First-principles data

GeTiSn2O8 in R3m
functional: MS2
remark: doubtful: it includes the strain energy of another functional's geometry
ΔH_mix relative to GeTi₃O₈ (R3m) and GeSn₃O₈ (R3m): -11.96 meV/atom